DFT results

gas-phase protolysis Co(acac)2 + N2H4 → Co(NH2NH)(acac) + Hacac, Hacac: acetylacetone (enol), acac: acetylacetonate by ωB97X-D3(BJ) → H-O distance (new bond in the second product) 1.01 Å, H-O Mayer bond order (new bond in the second product) 0.86
dissociation of adsorbed Rh(CH3C(O)CHC(CH2)O)(CO)2 into adsorbed Rh(CO)2 and adsorbed CH3C(O)CHC(CH2)O on Rh(211) by harmonic transition-state theory on rev-vdW-DF2 (remark: this method missed its lab check on barriers; an earlier saddle may be higher) → log10 of the forward rate constant in s⁻¹ (200 °C) 5.3, log10 of the forward rate constant in s⁻¹ (300 °C) 6.5, log10 of the forward rate constant in s⁻¹ (400 °C) 7.3, log10 of the backward rate constant in s⁻¹ (300 °C, per site at unit coverages) 4.9
MgO (magnesium oxide), interstitial P atom (P_{i}), in the lowest form on its migration path by r²SCAN (remark: a rival form or path lies close; not checked against measurements) → lowest principal value of the elastic dipole (positive if it expands the crystal) (charge +3, Fermi level at the valence band top) 28.1 eV, middle principal value of the elastic dipole (positive if it expands the crystal) (charge +3, Fermi level at the valence band top) 28.1 eV, highest principal value of the elastic dipole (positive if it expands the crystal) (charge +3, Fermi level at the valence band top) 41.6 eV
α-cristobalite SiO2(101) with a single-silanol density of 4.9 nm⁻², band of the Si-O stretch of OH bonded to Si (mixed with the motion of the slab's own bonds; the lower in wavenumber of 2 such; one mode per cell) at the reacting site after the step O-H* + SiMe2(NMe2)2 → O-SiMe(NMe2)2* + CH4, 1.6 nm² cell by GGA-PBEsol (remark: not checked against measurements; the product may have lower forms) → infrared intensity (per cell, field normal to the surface) 26 km/mol
bare cubic TaN(100), distorted, reaction H2 → H* + H* (with one H going to the surface's N), 1.54 nm² cell, gas at 10 Pa by transition-state theory on rev-vdW-DF2//r²SCAN+rVV10 (remark: r2SCAN+rVV10 missed its lab check on barriers; a structure isn't fully relaxed; its electronic state is in doubt; the ideal slab's distortion is peculiar to this cell; with estimated vibrations) → log10 of the rate constant of the reaction from the adsorbed state in s⁻¹ (250 °C) 7.0
delta-ZnCl2 (100), reaction Zn* + 2 Cl* + N2H4(g) → Zn vacancy + ZnCl2(N2H4)(g) at a top Zn atom (originally bonded to 4 Cl), 1.82 nm² cell by rev-vdW-DF2//r²SCAN+rVV10 (remark: not checked against measurements) → overall reaction energy per atom removed 1.30 eV
bare NiAl(110), Br atom (bonded to 2 Ni and Al of the surface) of reacted SiBr4 (split into Br3Si (on Al and Ni) and Br (on Al and Ni)), coverage 1.08 per nm² by r²SCAN ΔSCF on r²SCAN+rVV10 geometries (remark: its lab check passed, but had no case like this; other products may be lower) → core-level Br 3d5/2 binding energy (from the Fermi level, calibrated to one measured line) 69.28 eV
gaseous CuCl(vtms), name: chloro(vinyltrimethylsilane)copper by binary-encounter-Bethe (BEB) theory on Hartree-Fock orbitals with an ωB97M-V threshold (remark: not checked against measurements; its ionization threshold is unsure; Hartree-Fock's electronic state may differ from DFT's) → electron-impact ionization rate coefficient (Maxwellian electrons, kT = 2 eV) 5.1e-16 m³/s, electron-impact ionization rate coefficient (Maxwellian electrons, kT = 3 eV) 4e-15 m³/s, electron-impact ionization rate coefficient (Maxwellian electrons, kT = 5 eV) 2.6e-14 m³/s, electron-impact ionization rate coefficient (Maxwellian electrons, kT = 10 eV) 1.4e-13 m³/s
Si-terminated hexagonal MoSi2(10-11) with adsorbed MoOBr by detailed balance with unit sticking on r²SCAN+rVV10//rev-vdW-DF2 (remark: the same calculation in rev-vdW-DF2 missed its lab check on binding energies) → log10 of the desorption rate constant in s⁻¹ (200 °C) -37.7, log10 of the desorption rate constant in s⁻¹ (300 °C) -27.8, log10 of the desorption rate constant in s⁻¹ (400 °C) -20.9
CH3CCHC(CH2)O on Mo(321) by rev-vdW-DF2 → shortest bond from adsorbate C to surface Mo 2.17 Å, shortest bond from adsorbate O to surface Mo 2.15 Å, longest C-C bond length within the adsorbate 1.52 Å, C-O bond length within the adsorbate 1.38 Å
AlN(10-10) with one NH2 on each surface Al atom and one H on each surface N atom, Al atom (in C3H9AlNO; bonded to O and N, and to 2 N of the surface) of the adsorbed product of the step N-AlMe(OiPr)* + NH3 → N-Al(NH2)(OiPr)* + CH4 (earlier: AlMe2(OiPr) monomer binds at N-H and loses Me as CH4), coverage 1.08 per nm² by r²SCAN ΔSCF on r²SCAN+rVV10 geometries (remark: not checked against measurements; the product may have lower forms) → core-level Al 2p3/2 binding-energy shift (relative to Al bonded to O and 2 C in gaseous AlMe2(OiPr)) -1.73 eV, initial-state part of the Al 2p3/2 shift (relative to Al bonded to O and 2 C in gaseous AlMe2(OiPr)) -0.43 eV, final-state (screening) part of the Al 2p3/2 shift (relative to Al bonded to O and 2 C in gaseous AlMe2(OiPr)) -1.30 eV
beta-Si3N4, interstitial Fe atom (Fe_{i}), net spin 3 μB at charge -1 and 2 μB at charge -2, in a metastable form at charge -1 by HSE (remark: such values missed their lab check) → relaxation energy (charge -1, from the geometry of charge -2) 1.28 eV, Huang Rhys factor (charge -1, from the geometry of charge -2) 32, effective phonon energy (charge -1, along the -1/-2 configuration coordinate) 35 meV, relaxation energy (charge -2, from the geometry of charge -1) 1.22 eV, Huang Rhys factor (charge -2, from the geometry of charge -1) 29, effective phonon energy (charge -2, along the -1/-2 configuration coordinate) 37 meV